First-principles data

monoclinic HfO₂ in #14, Mo_{Hf} defect, charge +1, spin 1/2, about C1 symmetry, nucleus: Hf with 7 O at 2.03 to 2.24 Å, 3.29 Å from the atom with the most spin by DD-PBE0 on HSE06 geometries (remark: hardly checked against measurements for such a metal; the isotropic part lacks core polarization) → A_iso(¹⁷⁷Hf) 9.21 MHz, b(¹⁷⁷Hf) in A∥ = a + 2b 0.52 MHz